{"compound": "Cl on O's site in amorphous InGaZnO4", "system": "at an O site originally bonded to Zn at 1.96 Å, In at 2.03 Å, In at 2.08 Å, Fermi level at the conduction band minimum, against ½Cl2 and ½O2", "method": "HISS", "remark": "a learned potential made the glass; not checked against measurements; one site in one model", "formation energy (charge +1) [eV]": 1.83}
{"compound": "an isolated pair of neutral P and Ag atoms", "system": "lowest electronic state found, head-on collision, by centre-of-mass energy", "method": "scalar-relativistic CCSD(T)", "remark": "not checked against measurements", "distance of closest approach (at 1000 eV) [Å]": 0.546, "distance of closest approach (at 3000 eV) [Å]": 0.3723}
{"compound": "clean NiAl(110) slab", "system": "Cl atom (bonded to 2 Ni and Al of the surface) of reacted ClF3 (split into Cl (on Al and Ni) and 3 × F (on Al)), at a coverage of 1.08/nm²", "method": "PBEsol ΔSCF on r²SCAN+rVV10 geometries", "remark": "its lab check passed, but had no case like this; other products may be lower", "core-level Cl 2p3/2 binding energy (from the Fermi level, calibrated to one measured line) [eV]": 199.06}
{"compound": "IrLaSi3", "space_group": "I4mm", "system": "r2SCAN-relaxed structure", "method": "hybrid DFT (HSE06)", "mean Fermi velocity [×10⁵ m/s]": 7.44}
{"compound": "neutral O atom interacting with a neutral Hf atom in vacuum", "system": "positive sign corresponds to δ+ on Hf, lowest electronic state obtained", "method": "scalar-relativistic r²SCAN", "dipole moment (1.1 Å apart) [D]": -2.68, "dipole moment (1.2 Å apart) [D]": -1.42, "dipole moment (1.3 Å apart) [D]": -0.21, "dipole moment (1.4 Å apart) [D]": 0.87, "dipole moment (1.5 Å apart) [D]": 1.84}
{"compound": "BiSbTe3", "space_group": "P2/m", "system": "Cr substituting for Bi, alloy with ordered site occupancies", "method": "hybrid DFT (HSE06)", "remark": "this charge state isn't settled", "distance from the Cr atom to its nearest neighbour, Te (charge 0) [Å]": 2.79, "displacement of the Cr atom from the lattice site (charge 0) [Å]": 0.31, "distance from the Cr atom to its nearest neighbour, Te (charge -1) [Å]": 2.83, "displacement of the Cr atom from the lattice site (charge -1) [Å]": 0.21}
{"compound": "wurtzite ZnO with 16.7% Sr on the cation sublattice", "system": "σ = 0, single SQS configuration, Zn40Sr8O48", "method": "r²SCAN+rVV10", "remark": "not checked against measurements", "static permittivity perpendicular to c (at fixed strain)": 9.07, "static permittivity along c (at fixed strain)": 10.20}
{"compound": "ligand-transfer intermediate in the gas-phase reaction MoO2F2 + Al(CH3)2Cl → MoO2ClF + Al(CH3)2F", "system": "total spin 0, having both the existing and the new bonds", "method": "ωB97X-D3(BJ)", "entropy at 298 K and 1 bar relative to the separated reactants [J/(mol K)]": -170.2, "total Hirshfeld charge on the first reactant's atoms [e]": -0.05}
{"compound": "gas-phase reaction GeH3I → GeH3 + I", "method": "PBE0-D3(BJ)", "bond dissociation enthalpy at 298 K [kJ/mol]": 275.2, "reaction entropy at 298 K and 1 bar [J/(mol K)]": 126}
{"compound": "neutral Ti atom interacting with a neutral Cu atom in vacuum", "system": "positive sign corresponds to δ+ on Cu, lowest electronic state obtained", "method": "scalar-relativistic r²SCAN", "dipole moment (1.1 Å apart) [D]": -5.12, "dipole moment (1.2 Å apart) [D]": -4.87, "dipole moment (1.3 Å apart) [D]": -4.69, "dipole moment (1.4 Å apart) [D]": -4.60, "dipole moment (1.5 Å apart) [D]": -4.52, "dipole moment (1.6 Å apart) [D]": -4.39}
{"compound": "co-substituted antipolar Pbca-Hf0.5Zr0.5O2 with Al at a cation fraction of 3.12% and F at an anion fraction of 1.56%", "system": "σ = 0, single SQS configuration, Zr16Hf15AlO63F", "method": "r²SCAN+rVV10", "effective coordination number of O": 3.4, "mean bond length of O [Å]": 2.131, "effective coordination number of F": 2.7, "mean bond length of F [Å]": 2.235}
{"compound": "gas-phase dissociative electron attachment e⁻ + MeC≡CMe → CH3CC⁻ + CH3", "system": "parent molecule: 2-butyne", "method": "CCSD(T)//ωB97X-D3(BJ)", "remark": "not checked against measurements", "thermochemical threshold energy at 0 K [eV]": 2.59}
{"compound": "chlorinated monoclinic HfO2(-111), with 2.3 terminal Cl and 6.9 bridging Cl per nm²", "system": "MoCl5 adsorbed, 1.31 nm² cell", "method": "transition-state theory on rev-vdW-DF2//r²SCAN+rVV10", "remark": "not checked against measurements; includes the strain of a crowded layer", "log10 of the rate constant of molecular desorption in s⁻¹ (150 °C)": 12.8}
{"compound": "Ir45Ta55 (amorphous)", "system": "non-spin-polarized DFT", "method": "PBEsol on rescaled r²SCAN cells", "remark": "not checked against measurements; a learned potential made the glass", "density [g/cm³]": 18.66}
{"compound": "an O vacancy with added H near the interface of amorphous Al2O3 on amorphous InGaZn4O7", "system": "6.4 Å into the amorphous InGaZn4O7 from interface 1", "method": "HISS", "remark": "one site in one model; the passivant doesn't stay bonded at the defect; includes a wider rearrangement of the stack; not checked against measurements", "binding energy (positive if bound) relative to a free H atom (charge +1 before and after) [eV]": 3.84, "binding energy (positive if bound) relative to a free H atom (Fermi level at the CBM of amorphous InGaZn4O7) [eV]": 2.73}
{"compound": "water-solvated [Ce(H2O)9]⁴⁺ cation", "system": "tricapped trigonal prismatic, singlet", "method": "ωB97M-V/SMD//B3LYP-D4 with 12 explicit outer waters", "mean total intrinsic atomic orbital charge on the outer waters [e]": 1.21}
{"compound": "amorphous In-Ga-Zn-O (In:Ga:Zn = 1:1:4)", "system": "O atom (bonded to 1 Ga and 3 Zn; 3.40 Å from the defect) at interstitial H (charge +1; as a hydroxyl; nearest metals Zn at 2.4 Å, Zn at 2.4 Å, Zn at 2.5 Å, Zn at 2.7 Å and Zn at 2.8 Å)", "method": "DFT (r2SCAN)", "remark": "not checked against measurements; a learned potential made the glass; without the cell's charged background, about 0.2 eV higher per unit of positive charge; with the core hole its sign may differ", "initial-state O 1s binding-energy shift (relative to its element's mean in the defect-free film) [eV]": 0.35, "initial-state O 1s binding-energy shift (relative to the same atom without the defect) [eV]": 0.06}
{"compound": "Ru", "space_group": "P63/mmc", "system": "close-packed steps (A and B in turn) on the (0001) surface, unreconstructed, one layer high, from the vicinal (01-16) surface with terraces 7.0 Å wide, mean of two alternating steps", "method": "DFT (PBEsol)", "remark": "the same calculation in r2SCAN+rVV10 missed its lab check", "step formation energy per period [meV]": 622, "step formation energy per length [meV/Å]": 231.6}
{"compound": "tetragonal polymorph of HfO2 (P42/nmc) with titanium replacing 12.5% of the host cations", "system": "ε_xx = ε_yy = 0% referred to the polar phase's (111) plane, this phase's own lowest-energy orientation, one SQS realization, Hf28Ti4O64", "method": "r²SCAN+rVV10", "remark": "not checked against measurements; the tetragonal cell is distorted, and is tetragonal only on average", "calculated band gap (counting any defect levels) [eV]": 3.66}
{"compound": "the reaction CHCHCHCHCH* + O* → CHCHCHCCH* + OH* on Cu(111)", "method": "r²SCAN+rVV10//rev-vdW-DF2", "remark": "the same calculation in rev-vdW-DF2 missed its lab check", "activation barrier from the separately adsorbed reactants [eV]": 1.45}
{"compound": "dissociative (e,2e) reaction of gas-phase BiI3 leading to neutral BiI2 and the I⁺ ion", "method": "r²SCAN-D4//ωB97X-D3(BJ)", "remark": "not checked against measurements", "thermochemical threshold energy at 0 K [eV]": 12.31}
{"compound": "gaseous MoH(OB(OSiH3)2)(CO)5", "method": "ωB97X-D3(BJ)", "dipole moment [D]": 2.26}
{"compound": "amorphous In-Ga-Zn-O (In:Ga:Zn = 1:1:2)", "system": "Zn atom (bonded to 4 O; 2.29 Å from the defect) at interstitial H (charge +1; as a hydroxyl; nearest metals Zn at 2.3 Å, Ga at 2.4 Å, Ga at 2.7 Å, Zn at 2.9 Å and Zn at 3.1 Å)", "method": "DFT (r2SCAN)", "remark": "not checked against measurements; a learned potential made the glass; includes a lasting rearrangement of the glass; without the cell's charged background, about 0.2 eV higher per unit of positive charge; with the core hole its sign may differ", "initial-state Zn 1s binding-energy shift (relative to its element's mean in the defect-free film) [eV]": -0.18, "initial-state Zn 1s binding-energy shift (relative to the same atom without the defect) [eV]": 0.18}
{"compound": "As_Mo substitutional defect in the outermost plane of the stepped Mo(321) facet", "method": "rev-vdW-DF2", "height of As above the clean surface's top atoms [Å]": 0.17, "displacement of As from the lattice site [Å]": 0.21, "distance from As to the nearest Mo [Å]": 2.67, "Bader charge of As [e]": -0.71, "largest displacement of a host atom [Å]": 0.10}